crystal, symmetry, system, method, remark, "295 K Hall concentration (unsigned, from the mean Hall coefficient) [×10²² cm⁻³]", Hall-effect mobility at 295 K per nm of carrier mean free path [cm² V⁻¹ s⁻¹]
Y2Ni3Si5, Ibam, "r2SCAN structure, axes c < a < b", PBEsol + Boltzmann transport with a constant mean free path, the same calculation in r2SCAN missed its lab check, 0.754, 3.39